DFT results

DFT-LDA predicts that PuIn2 intermetallic [Fd-3m, cubic] has a net magnetization of 1.92 μB/atom.

RPA@r2SCAN gives ScIn2GaN4 (scandium indium gallium nitride) [Cmmm, orthorhombic] an enthalpy of formation of -0.43 eV per atom.

r²SCAN gives Ce2Ir3PdSi4 (cerium iridium palladium silicide) [P-4m2, tetragonal] (at 10 GPa) a spin polarization near the Fermi level of 29.07 % and a max. atomic spin moment ms of 0.556 Bohr magnetons.

mTASK predicts that C18H14N2S4 [P21/c] has an electron effective mass m* of 3.32 m_0.